Computed values

vanadium tetrafluoride (VF4) (C2/c, monoclinic) was studied in r2SCAN+U+rVV10 shifted to the HSE06 gap, where its refractive index at 589 nm (at 41° from c) equals 1.60, its refractive index at 589 nm (along b) equals 1.65 and its refractive index at 589 nm (at 40° from a) equals 1.77.
Within DFT (r2SCAN), RbAsSeO6 (P312) is found to have an electron density of states mass of 0.67 m_e, an effective density of conduction states at 300 K of 1.4e+19 per cm³, a distance to the next conduction band of 2.06 eV, a hole mass of 10 m_e, a hole density of states mass of 27 m_e and an effective density of valence states at 300 K of 3.5e+21 per cm³.